Simulation summary

Q: What does r²SCAN give for Ag₂CdO₄ in I4₁/amd?
A: The energy offset between the first and second valence bands is 0.00 eV.

Q: What does r2SCAN+rVV10 give for PaICl₆ in P-1?
A: The energy offset between the first and second valence bands is 0.08 eV.